Computed values

tetragonal ScPd₄As₂ (001) surface (space group P4₂/mnm), slab thickness = 10.0 Å by r²SCAN -> mean distance to the nearest neighbour 2.524 Å, distance between the film's outermost nuclei 8.191 Å, shortest distance between two atoms 2.461 Å
orthorhombic SrMg₂CrN₄ (010) surface (space group Pmn2₁), slab thickness = 11.2 Å by HSE06 -> mean distance to the nearest neighbour 1.886 Å, distance between the film's outermost nuclei 9.022 Å, shortest distance between two atoms 1.664 Å